Calculations on the (11-20) surface of In2AlP2As in P3m1 (8.3 Å film) with PBE yield an ionization potential (IP) of 5.32 eV.

Calculations on the tetragonal Mg$_2$SnSiN$_4$(100) surface in No. 82 (11.8 Å film) with PBE yield a surface energy per unit area of 2.76 J m⁻².

With PBE, we obtain for the monoclinic ordered In$_{0.6}$Ga$_{0.4}$As(010) surface in No. 8 (8.5 Å film) an average distance from each atom to its closest neighbor of 2.537 Å, a slab thickness between the outermost nuclei of 7.053 Å and a shortest nearest-neighbor distance of 2.463 Å.

With r2SCAN, we obtain for an antimony dopant on a tin site in stannite Cu$_2$CdSnSe$_4$ in No. 121 (1 in 4) a substitution energy E$_{sub}$ of 1.20 eV.

Calculations on the (110) surface of Sn2S3Se in Imm2 (5.2 Å film) with PBE+D3(BJ) (remark: doubtful: it includes the strain energy of another functional's geometry) yield a surface energy per unit area of 0.47 J m⁻².

With PET-MAD-S 1.6 (machine-learned potential), we obtain for AlInGa6As8 in I-42m an E$_{form}$ of -0.45 eV per atom.

Calculations on a (0001)-oriented film of MgTiO$_3$ (about 9 Å thick, with Sn for the outermost Ti) with HSE06 yield a computed band gap E$_g$ of 3.59 eV.

With PBE, we obtain for the neutral aluminum vacancy in trigonal Ga$_2$AlAs$_3$ in No. 156 (24-atom cell, from the pure elements) (remark: doubtful) an E$_{form}$ of 3.46 eV.

Calculations on a neutral aluminum antisite on the platinum site in B20 AlPt in No. 198 (32-atom cell, Pt-rich) with LAK (remark: doubtful: it includes the strain energy of another functional's geometry) yield an E$_{form}$ of 4.17 eV.

Calculations on the rhombohedral YInTeSe(11-20) surface in No. 160 (6.3 Å film) with PBEsol yield a conduction band minimum below the vacuum level of 3.26 eV.

With PBEsol, we obtain for rhombohedral In$_2$AlGaS$_6$ in No. 146 (remark: doubtful) an orientationally averaged electronic relative permittivity ε$_r$,∞ of 9.327 and a polarization-averaged long-wavelength refractive index of 3.054.

With SevenNet-l3i5+D3(BJ) (machine-learned potential), we obtain for monoclinic WMoSe$_3$Te in No. 12 an E$_{form}$ of -0.52 eV per atom.

Calculations on monoclinic Na$_2$TaNbO$_6$ in No. 5 with PBE yield a mean Na–neighbor distance (4 nearest neighbors) of 2.355 Å.

With PBE, we obtain for a phosphorus dopant on a germanium site in triclinic GeSi$_5$ in No. 2 (1 in 4) (remark: doubtful: it includes the strain energy of another functional's geometry) a substitution energy E$_{sub}$ of 0.21 eV.

With r2SCAN+SOC, we obtain for a 2D sheet of TaTi$_2$Se$_6$ a mean density of states in a window of roughly ±0.4 eV centred on E$_F$ of 0.451 states/eV per atom.

Calculations on a sheet of GeI2 in R-3m (2 layers) with LDA yield a cleavage energy E$_{cl}$ of 0.14 J m⁻².